First-principles data

HSE12s predicts that Cu2NiAl3 (P4/mmm) (remark: without LO-TO splitting) has a maximum zone-center phonon frequency (no LO-TO splitting) of 361 1/cm.